{"formula": "CH2CCHCCH/Mo(110) adsorption system", "xc": "rev-vdW-DF2", "shortest bond from adsorbate C to surface Mo [Å]": 2.06, "shortest bond from adsorbate H to surface Mo [Å]": 2.04, "longest C-H bond length within the adsorbate [Å]": 1.16, "longest C-C bond length within the adsorbate [Å]": 1.47}